Computed values

| Compound | Case | Method | Remark | Segregation energy at the most favorable segregation site, referenced to the lowest-energy bulk Mo site (negative means segregation is favorable) [eV] |
|---|---|---|---|---|
| Si at the Σ3 (112)[11̄0] symmetric tilt grain boundary (coherent twin) in bcc Mo | 1.37 at/nm² of solute | DFT-r2SCAN | this method missed its lab check | -0.19 |